{"formula": "YNiAs (yttrium nickel arsenide)", "sg": "P-6m2", "xc": "BEEF-vdW", "density of states within about 0.2 eV of the Fermi level [states/eV per atom]": 0.508, "mean Fermi velocity [10⁵ m/s]": 4.010}
{"formula": "La4Sc4SeS", "sg": "C2/m", "xc": "HISS+SOC", "density of states within about 0.2 eV of the Fermi level [states/eV per atom]": 1.221}
{"formula": "Y3Sc3PtSi2", "sg": "P-62m", "xc": "DFT-r2SCAN", "density of states within about 0.2 eV of the Fermi level [states/eV per atom]": 1.369}
{"formula": "Ti-Pt-Au compound TiPtAu", "sg": "I4mm", "xc": "MN15-L", "density of states within about 0.2 eV of the Fermi level [states/eV per atom]": 0.417, "mean Fermi velocity [10⁵ m/s]": 4.438}
{"formula": "CuZnSb", "sg": "Cmcm", "xc": "DFT (LDA)", "remark": "doubtful", "density of states within about 0.2 eV of the Fermi level [states/eV per atom]": 0.282}
{"formula": "Hf2Ge", "sg": "I4/mcm", "case": "-1% biaxial strain in the (001) plane", "xc": "DFT (LDA)", "density of states within about 0.2 eV of the Fermi level [states/eV per atom]": 0.427}
{"formula": "HfInSe2 (hafnium indium selenide)", "sg": "R-3m", "xc": "DFT-PBEsol", "density of states within about 0.2 eV of the Fermi level [states/eV per atom]": 0.435, "mean Fermi velocity [10⁵ m/s]": 5.974, "shear modulus (Hill average) [GPa]": 11.48, "Young's modulus (Hill average) [GPa]": 31.24, "elastic constant C11 [GPa]": 83.62, "elastic constant C12 [GPa]": 22.98}
{"formula": "HfNiCuIn", "sg": "F-43m", "case": "-1% biaxial strain in the (001) plane", "xc": "DFT-PBEsol", "density of states within about 0.2 eV of the Fermi level [states/eV per atom]": 0.421, "mean Fermi velocity [10⁵ m/s]": 4.325, "energy relative to the unstrained cell [meV/atom]": 1.137, "mean in-plane stress, positive in tension [GPa]": -1.357}
{"formula": "HfVInC", "sg": "P-3m1", "case": "on the lattice of TiVInC", "xc": "DFT-PBEsol", "density of states within about 0.2 eV of the Fermi level [states/eV per atom]": 0.545}
{"formula": "Sr6AsN", "sg": "C2/m", "case": "under uniaxial strain of -3% in the [100] direction", "xc": "HISS", "density of states within about 0.2 eV of the Fermi level [states/eV per atom]": 0.639, "energy relative to the unstrained cell [meV/atom]": 3.705, "uniaxial stress, positive in tension [GPa]": -0.874}
{"formula": "TaIrGa5", "sg": "P4/mmm", "xc": "DFT-HSE06", "remark": "doubtful", "density of states within about 0.2 eV of the Fermi level [states/eV per atom]": 0.307}
{"formula": "VS2", "sg": "R-3m", "xc": "optB86b-vdW", "density of states within about 0.2 eV of the Fermi level [states/eV per atom]": 0.732, "mean Fermi velocity [10⁵ m/s]": 3.064, "largest spin moment on one atom [μB]": 0.001}
{"formula": "AgRhCuSi (silver rhodium copper silicide)", "sg": "F-43m", "xc": "DFT-r2SCAN", "density of states within about 0.2 eV of the Fermi level [states/eV per atom]": 0.435, "mean Fermi velocity [10⁵ m/s]": 7.619, "Drude plasma energy (mean over directions) [eV]": 7.368, "resistivity times mean free path, ρλ (mean over directions) [10⁻¹⁶ Ω m²]": 7.573}
{"formula": "SrLuZn2Si2 (strontium lutetium zinc silicide)", "sg": "P-3m1", "xc": "DFT-PBEsol", "density of states within about 0.2 eV of the Fermi level [states/eV per atom]": 0.499, "shear modulus (Hill average) [GPa]": 46.19, "Young's modulus (Hill average) [GPa]": 114.1, "elastic constant C11 [GPa]": 163.0, "elastic constant C12 [GPa]": 39.19, "elastic constant C13 [GPa]": 46.63}
{"formula": "Al2TaC3 (aluminum tantalum carbide)", "sg": "P-3m1", "case": "biaxially strained by -1% in the (10-10) plane", "xc": "WC", "density of states within about 0.2 eV of the Fermi level [states/eV per atom]": 0.303}
{"formula": "ZrNi2Si2", "sg": "I4/mmm", "xc": "DFT (LDA)", "density of states within about 0.2 eV of the Fermi level [states/eV per atom]": 0.576}
{"formula": "Nb-Ag-Cu compound NbAg2Cu", "sg": "P4/mmm", "case": "fixed NbRu2Cu cell", "xc": "PBEsol+SOC", "remark": "doubtful: a missing or small moment may come from starting with too little spin, or none", "density of states within about 0.2 eV of the Fermi level [states/eV per atom]": 1.724}
{"formula": "B20 MnSi", "sg": "P213", "case": "biaxially strained by +0.75% in the (001) plane", "xc": "DFT-PBEsol", "density of states within about 0.2 eV of the Fermi level [states/eV per atom]": 0.674, "spin polarisation near the Fermi level [%]": -39.32, "largest spin moment on one atom [μB]": 0.965, "energy relative to the unstrained cell [meV/atom]": 1.781, "mean in-plane stress, positive in tension [GPa]": 3.447, "observed": "unstrained MnSi (B20, P213): ordered moment 0.4 μB (for Mn, approximate, low-temperature helical phase)"}
{"formula": "Rh-Sn compound Rh7Sn", "sg": "Fm-3m", "xc": "LAK", "remark": "doubtful", "density of states within about 0.2 eV of the Fermi level [states/eV per atom]": 1.037}
{"formula": "V4In2CO", "sg": "P-3m1", "xc": "r2SCAN+SOC", "density of states within about 0.2 eV of the Fermi level [states/eV per atom]": 0.673}
{"formula": "SrCuSi (strontium copper silicide)", "sg": "P-6m2", "xc": "r2SCAN+D3(BJ)", "density of states within about 0.2 eV of the Fermi level [states/eV per atom]": 0.521, "mean Fermi velocity [10⁵ m/s]": 5.506}
{"formula": "Ge6SiC", "sg": "R3m", "case": "+1% [0001] uniaxial strain, lateral dimensions fixed", "xc": "optB86b-vdW", "density of states within about 0.2 eV of the Fermi level [states/eV per atom]": 0.075}
{"formula": "Ti-Pd-In compound Ti6PdIn", "sg": "Pm-3", "xc": "DFT-PBEsol", "remark": "doubtful: the average over energy may be far from the value at the Fermi level itself, and can even change the other way", "density of states within about 0.2 eV of the Fermi level [states/eV per atom]": 1.277}
{"formula": "Mn-Co compound Mn3Co", "sg": "Pm-3m", "xc": "DFT (LDA)", "remark": "doubtful", "density of states within about 0.2 eV of the Fermi level [states/eV per atom]": 1.305, "mean Fermi velocity [10⁵ m/s]": 2.988, "shear modulus (Hill average) [GPa]": 169.4, "Young's modulus (Hill average) [GPa]": 434.6, "elastic constant C11 [GPa]": 463.1, "elastic constant C12 [GPa]": 268.5}
{"formula": "Ta2GeB", "sg": "P63/mmc", "xc": "N12", "density of states within about 0.2 eV of the Fermi level [states/eV per atom]": 0.469}
{"formula": "ScPdAuZn", "sg": "F-43m", "xc": "DFT (LDA)", "density of states within about 0.2 eV of the Fermi level [states/eV per atom]": 0.480, "mean Fermi velocity [10⁵ m/s]": 6.919}
{"formula": "ZrTa2TiB4 (zirconium tantalum titanium boride)", "sg": "Pmm2", "xc": "DFT (LDA)", "density of states within about 0.2 eV of the Fermi level [states/eV per atom]": 0.389}
{"formula": "Ti2S2SeTe", "sg": "P3m1", "xc": "vdW-DF3-opt1", "density of states within about 0.2 eV of the Fermi level [states/eV per atom]": 0.396}
{"formula": "Ta2AlC MAX phase", "case": "biaxially strained by -1.2% in the (10-10) plane", "xc": "DFT-HSE06", "density of states within about 0.2 eV of the Fermi level [states/eV per atom]": 0.281, "energy relative to the unstrained cell [meV/atom]": 5.168, "mean in-plane stress, positive in tension [GPa]": -4.973}
{"formula": "Nb-Rh-Hg compound NbRh2Hg", "sg": "I4/mmm", "case": "biaxially strained by +2% in the (001) plane", "xc": "BEEF-vdW", "density of states within about 0.2 eV of the Fermi level [states/eV per atom]": 0.466, "mean Fermi velocity [10⁵ m/s]": 4.719, "energy relative to the unstrained cell [meV/atom]": 6.635, "mean in-plane stress, positive in tension [GPa]": 3.261}
{"formula": "In-Bi compound InBi", "sg": "I4/m", "xc": "TM", "density of states within about 0.2 eV of the Fermi level [states/eV per atom]": 0.523}
{"formula": "W-Pt compound WPt3", "sg": "P4/mmm", "xc": "DFT (LDA)", "density of states within about 0.2 eV of the Fermi level [states/eV per atom]": 0.654, "mean Fermi velocity [10⁵ m/s]": 6.047}